DFT results

Compound & Symmetry & Theory & B$_0$ [GPa] \\
\hline
orthorhombic BaY$_2$CuO$_5$ & Pnma & r²SCAN & 132 \\